Computed values

Q: What does r²SCAN+rVV10 give for h-BN-like ZnS with 16.7% Ca substitution on the cation sublattice, layers constrained to be planar (stress-free, one quasi-random Zn40Ca8S48 cell)?
A: The effective coordination number of zinc is 3.5, the mean Zn bond length is 2.332 Å, the effective coordination number of calcium is 4.8, the mean Ca bond length is 2.693 Å, the effective coordination number of sulfur is 3.5 and the mean S bond length is 2.368 Å.